Computed values

Calculations on O₅OsRb₂ [I4mm] (gap: HSE06) with an index that was given by hand (remark: with an index that was given by hand) yield a mask's difference in best focus between two pitches of 11.0 nm, a thickness for an optical density of 3 at 193 nm of 88 nm, a contrast of the mask's dense lines of 100 % and a film's refractive index n at 193 nm of 3.70. Calculations on GePd₅Sb [P4/mmm] (gap: HSE06) with Meep, on r²SCAN yield a mask's difference in best focus between two pitches of 6.7 nm and a contrast of the mask's dense lines of 96.6 %. Calculations on Ho₃Ni₂Sn₃ [Cmcm] (gap: HSE06) with an index that was given by hand (remark: with an index that was given by hand) yield a mask's difference in best focus between two pitches of 8.2 nm, a thickness for an optical density of 3 at 193 nm of 52 nm, a contrast of the mask's dense lines of 94.0 %, a film's refractive index n at 193 nm of 1.55 and a film's extinction coefficient k at 193 nm of 2.08. Calculations on Co₅Ga₆ [Immm] (gap: HSE06) with an index that was given by hand (remark: with an index that was given by hand) yield a mask's difference in best focus between two pitches of 12.5 nm, a thickness for an optical density of 3 at 193 nm of 49 nm, a contrast of the mask's dense lines of 91.9 %, a film's refractive index n at 193 nm of 1.10 and a film's extinction coefficient k at 193 nm of 2.28. With Meep, on r²SCAN, we obtain for fluorite-type cobalt disilicide [Fm3̄m] (gap: HSE06) a mask's difference in best focus between two pitches of 5.4 nm and a contrast of the mask's dense lines of 94.6 %. Calculations on dicalcium cuprate (Ca₂CuO₃) [Immm] (gap: HSE06) with an index that was given by hand (remark: with an index that was given by hand) yield a mask's difference in best focus between two pitches of 16.5 nm, a thickness for an optical density of 3 at 193 nm of 181 nm, a contrast of the mask's dense lines of 99.9 %, a film's refractive index n at 193 nm of 2.00 and a film's extinction coefficient k at 193 nm of 0.58. Calculations on BiCaRh [Pnma] (gap: HSE06) with Meep, on r²SCAN+rVV10 yield a mask's difference in best focus between two pitches of 6.0 nm and a contrast of the mask's dense lines of 97.0 %. With Meep, on r²SCAN, we obtain for As₂Rh₃Y [C2/m] (gap: HSE06) a mask's difference in best focus between two pitches of 5.6 nm and a contrast of the mask's dense lines of 97.2 %. With Meep, on r²SCAN+rVV10 with the gap of HSE06, we obtain for ordered CdTe₀.₇₅S₀.₂₅ [Pmn2₁] (gap: HSE06) a mask's difference in best focus between two pitches of 6.0 nm and a contrast of the mask's dense lines of 95.9 %. Calculations on Ir₂Si₂Sr [I4/mmm] (gap: HSE06) with Meep, on r²SCAN yield a mask's difference in best focus between two pitches of 6.0 nm and a contrast of the mask's dense lines of 98.6 %. Calculations on SbTe [P3̄m1] (gap: HSE06) with Meep, on r²SCAN+D4 yield a mask's difference in best focus between two pitches of 9.8 nm and a contrast of the mask's dense lines of 96.0 %. Calculations on Ge₂Ni₂Sm [I4/mmm] (gap: HSE06) with Meep, on r²SCAN yield a mask's difference in best focus between two pitches of 6.5 nm and a contrast of the mask's dense lines of 94.6 %. With an index that was given by hand, we obtain for La₃Sb₅Zr [P6₃/mcm] (gap: HSE06) (remark: with an index that was given by hand) a mask's difference in best focus between two pitches of 11.2 nm, a thickness for an optical density of 3 at 193 nm of 70 nm, a contrast of the mask's dense lines of 94.8 %, a film's refractive index n at 193 nm of 1.18 and a film's extinction coefficient k at 193 nm of 1.60. Calculations on Y2Zr2N3 [C2/m] (gap: HSE06) with an index that was given by hand (remark: with an index that was given by hand) yield a mask's difference in best focus between two pitches of 7.5 nm, a thickness for an optical density of 3 at 193 nm of 119 nm, a contrast of the mask's dense lines of 100 %, a film's refractive index n at 193 nm of 1.70 and a film's extinction coefficient k at 193 nm of 0.90. With Meep, on r²SCAN, we obtain for Ta4Nb4W [I4/mmm] (gap: HSE06) a mask's difference in best focus between two pitches of 12.9 nm and a contrast of the mask's dense lines of 90.2 %. Calculations on padmaite (BiPdSe) (gap: HSE06) with Meep, on PBEsol yield a mask's difference in best focus between two pitches of 7.8 nm and a contrast of the mask's dense lines of 95.0 %.